aniline adsorbed on hydroxylated monoclinic HfO2(-111), with 2.3 terminal OH, 2.3 bridging OH and 2.3 H2O per nm², adsorbed as the whole molecule, 0.76 per square nanometre by r²SCAN+rVV10 (remark: not checked against measurements) → adsorption energy (negative if bound) -1.34 eV
NiAl (nickel monoaluminide) [Pm-3m], (100) cleavage, interlayer spacing 1.43 Å at the cut, Ni termination on one face and Al on the other by r²SCAN (remark: r2SCAN probably overstates the clean faces' magnetism) → rigid separation energy (at a rigid opening of 1.05 Å) 2.494 J/m², rigid separation energy (at a rigid opening of 1.4 Å) 3.346 J/m², rigid separation energy (at a rigid opening of 1.9 Å) 4.226 J/m², rigid separation energy (at a rigid opening of 2.6 Å) 4.906 J/m², rigid separation energy (at a rigid opening of 3.6 Å) 5.249 J/m², rigid separation energy (rigidly separated, far apart) 5.359 J/m²
gas-phase dissociative ionization e⁻ + Si(iPr)F3 → Si(iPr)F2 + F⁺ + 2 e⁻ by r²SCAN-D4//ωB97X-D3(BJ) (remark: not checked against measurements) → thermochemical threshold energy at 0 K 24.38 eV
P adsorbed on free-standing single-layer 2H-WSe2 by r²SCAN+rVV10 (remark: the same atoms are lower as another defect; not checked against measurements) → binding energy of the free neutral atom to the sheet (positive if bound) 0.36 eV
Ga-Zn-O in the amorphous phase (Ga:Zn at. ratio 5:1), Ga atom (bonded to 5 O; 3.46 Å from the defect) at interstitial H (charge -1; as a hydroxyl; nearest metals Ga at 2.3 Å, Zn at 2.8 Å, Ga at 3.0 Å, Ga at 3.1 Å and Ga at 3.1 Å) by r²SCAN (remark: not checked against measurements; a learned potential made the glass; metals trap two of the electrons, and in HSE06 such forms are almost never as stable as charge +1; without the cell's charged background, about 0.2 eV higher per unit of positive charge; with the core hole its sign may differ) → initial-state Ga 1s binding-energy shift (relative to its element's mean in the defect-free film) -0.13 eV, initial-state Ga 1s binding-energy shift (relative to the same atom without the defect) -0.11 eV
the gas-phase dissociative ionization e⁻ + Mo(EtCp)H2 → Mo(EtCp)H + H⁺ + 2 e⁻ by B2GP-PLYP-D3(BJ)//ωB97X-D3(BJ) (remark: not checked against measurements; a ground state's spin is unsure) → thermochemical threshold energy at 0 K 16.25 eV
In-Zn-O in the amorphous phase (In:Zn at. ratio 1:1), Zn atom (neighbours O at 1.97, 2.02 and 2.03 Å; nearest metal Zn at 2.79 Å; 1.73 Å from the defect) with the most spin in its sphere at an O vacancy (charge +1; the missing O was bonded to 1 In and 2 Zn; nearest metals Zn at 1.7 Å, Zn at 2.0 Å, In at 2.4 Å, In at 3.4 Å and Zn at 3.6 Å) by LAK on r²SCAN geometries (remark: a learned potential made the glass; the structure isn't a minimum in HSE06; it may ionize in a larger cell; this form is never the stable one in HSE06) → net s spin on the atom (in its PAW sphere) 0.088 electrons, net p spin on the atom (in its PAW sphere) 0.067 electrons, net d spin on the atom (in its PAW sphere) -0.007 electrons
amorphous Ga-Zn oxide (Ga:Zn = 1:1), Zn atom (bonded to 4 O; 2.28 Å from the defect) at interstitial H (charge +1; as a hydroxyl; nearest metals Ga at 2.3 Å, Zn at 2.3 Å, Ga at 2.4 Å, Ga at 2.6 Å and Zn at 2.8 Å) by HSE06 on r²SCAN geometries (remark: such values missed their lab check; a learned potential made the glass; the sign means little, as η is near 1) → quadrupole coupling C_Q of ⁶⁷Zn 16.1 MHz